DFT (PBEsol) run on trigonal Al10WNb (P312, #149), under biaxial strain of +1.5% in the (0001) plane, other dimensions fixed (remark: doubtful) finished: electronic DOS in a window of about ±0.4 eV centered on the Fermi energy = 0.315 states/eV per atom
r2SCAN meta-GGA run on tetragonal Al2LuScO6 (I-42m, #121) finished: electron effective mass m* = 1.19 mₑ
GW (G₀W₀@PBE) run on B4 MgO finished: computed band gap Eg = 5.63 eV [lab value: MgO (rock-salt, Fm-3m): band gap 7.8 eV (approximate)]
SevenNet-l3i5+D3(BJ) (machine-learned potential) run on trigonal Ga2In2Se3Te (P3m1, #156), strained +1.2% in shear between [11-20] and [0001] finished: strain energy = 0.074 meV/atom, shear component of the stress tensor = 0.070 GPa